Zr(CH3)Br3 adsorbed on Al-terminated D023-ZrAl3(110) by rev-vdW-DF2 -> longest C-H bond length in the adsorbate 1.12 Å, intra-adsorbate Zr–H bond length 2.29 Å